First-principles data

PBEsol ΔSCF on r2SCAN+rVV10 geometries run on pristine copper (111) substrate, surface Cu atom (bonded to 9 Cu, and to Sb of the adsorbate; level with the adsorbate-free surface's top heavy atom) beside intact adsorbed SbCl3, surface coverage 1.14 nm⁻² (remark: its lab check passed, but had no case like this; at best metastable, as a reacted form is lower) finished: Cu 2p3/2 BE (vs. EF, one-point calibration to experiment) = 933.09 eV, Cu 2p3/2 core-level shift with respect to the substrate line = 0.28 eV